At the HSE06 level, an Al(Ga) center in Zr₅Co₂Ga (space group I4/mcm) (1 of 4 replaced) shows a substitution energy of 0.5 eV.